At the DFT (r2SCAN) level, Ca2TiSiO6 (space group Fm-3m) shows a mean electron effective mass of 1.10 electron masses.

According to WC, half-Heusler NiScSb (remark: doubtful: the gap is so narrow that the bands may be inverted) has a mean electron effective mass of 0.83 electron masses.

According to vdW-DF-C09, CsRbH2 (space group P4/mmm) has a mean electron effective mass of 0.38 electron masses.

At the DFT (PBE) level, orthorhombic tantala (space group Pmmn) shows a mean electron effective mass of 0.47 electron masses.

At the revPBE+D3(BJ) level, GaB3P4 (space group P-43m) shows a mean electron effective mass of 0.23 electron masses.

At the DFT (PBE) level, monoclinic GePb₂O₆ (space group C2) shows a mean electron effective mass of 0.20 electron masses.

According to DFT (PBEsol), monoclinic SnGeSi₄O₁₂ (space group C2) (-2.4% biaxial strain in the (001) plane) has a mean electron effective mass of 0.72 electron masses.

At the SCAN level, In5GaP6 (space group P3m1) (+1.5% uniaxial strain along [0001], other dimensions held) shows a mean electron effective mass of 0.08 electron masses.

According to DFT (LDA), orthorhombic ordered Ge₀.₇₅Si₀.₂₅O₂ (space group Cmmm) (+1.5% biaxial strain in the (100) plane) has a mean electron effective mass of 0.23 electron masses.

At the DFT (r2SCAN) level, H2ZrTeO6 (space group R-3) (at 8 GPa) shows a mean electron effective mass of 1.01 electron masses.

At the DFT (PBE) level, tetragonal Ti₃SrBa₂O₉ (space group P4/mmm) shows a mean electron effective mass of 0.57 electron masses.

According to TASK, tetragonal Al₂GaAs₃ (space group I4̄m2) (+2% uniaxial strain along [001], other dimensions held) has a mean electron effective mass of 0.17 electron masses.

According to DFT (PBE), monoclinic HfMgK₂O₄ (space group C2/m) has a mean electron effective mass of 0.81 electron masses.

According to PBE+U+D3, rhombohedral CuSbC₂O₆ (space group R3̄) (remark: doubtful) has a mean electron effective mass of 1.59 electron masses.

According to DFT (LDA), rhombohedral ordered Mg₀.₁₂₅Zn₀.₈₇₅O (space group R3m) (-1% biaxial strain in the (10-10) plane) has a mean electron effective mass of 0.14 electron masses.

At the DFT (PBE) level, a sheet of ordered BiSbSe₀.₅STe₁.₅ shows a mean electron effective mass of 0.11 electron masses.